Calculated properties

a 4-atom Zn cluster on bare RuAl(110), unreacted with the surface | r²SCAN+rVV10 (remark: this method missed its lab check; a larger cell may hold a lower, longer shape; the slab's magnetism may be an artefact) | E(heaped or upright) − E(flat-lying) 1.13 eV
niobium trialuminide (NbAl3) (I4/mmm), Ga solute, rich limits set by the pure elements or spontaneous vacancies, ignoring other compounds | RPBE on r²SCAN geometries (remark: the same calculation in r2SCAN missed its lab check) | equilibrium Ea for Al-vacancy-assisted diffusion from the ground-state site, Nb-rich 2.45 eV | Al-rich equilibrium activation enthalpy of diffusion via V_Al, with its most stable site as the zero of energy 3.01 eV